Calculated properties

Q: What does LAK on r²SCAN geometries give for anatase TiO₂ (I41/amd) with H at 3.12% of the O positions and a dopant density of 1.8 × 10²¹ /cm³ (regularly spaced neutral dopants, constrained to the pristine r2SCAN cell, no SO coupling) (remark: the same calculation in HSE06 missed its lab check; the Fermi level is uncertain)?
A: The Fermi level with the valence band maximum set to zero is 3.311 eV.

Task: estimate the LAK on r²SCAN geometries result for an O atom (bonded to 3 In; 3.81 Å from the defect) at an O vacancy holding one H (charge +1; as H on metal; the missing O was bonded to 3 In and 1 Zn; nearest metals In at 1.8 Å, In at 2.0 Å, Zn at 2.2 Å, In at 2.4 Å and In at 3.4 Å) in amorphous oxide of In and Zn in the atomic ratio 5:1 (remark: such values missed their lab check; a learned potential made the glass; includes a lasting rearrangement of the glass).
Answer: ¹⁷O quadrupole coupling C_Q (eQV_zz/h) 5.03 MHz

Task: estimate the rev-vdW-DF2 result for the decomposition of adsorbed SiH₃N(CH₃)₂ to adsorbed SiH₂N(CH₃)₂ and adsorbed H on silicon-terminated NbSi₂(101̄2) with 13.7 preadsorbed silicon atoms per square nanometer (1.53 nm² of surface per periodic cell) (remark: this method missed its lab check on clean surfaces' barriers; the layer has a lower arrangement that the search missed; the barrier may be too high, as the path starts above the reactants' lowest state; it binds differently on the clean surface).
Answer: change in transition-state energy from the clean surface, with both energies relative to the gas 1.59 eV

Task: estimate the DFT (r2SCAN) result for a free-standing 3 nm thick (010) film of orthorhombic NiSi (Pnma) (18 layers of atoms, upper face decorated with ordered hydrogen adatoms (3.5 nm⁻²), J ∥ [100], T = 300 K) (remark: not checked against measurements).
Answer: ballistic conductance divided by width (G_b/W) 20.1 G₀/nm, Sharvin conductance per unit cross section G_Sh/A 0.519 ×10¹⁵ S/m², area-normalized ballistic conductance relative to bulk 0.802, conductivity relative to bulk at the same constant relaxation time 0.634 and ballistic conductance relative to the clean film along the same crystal direction 0.899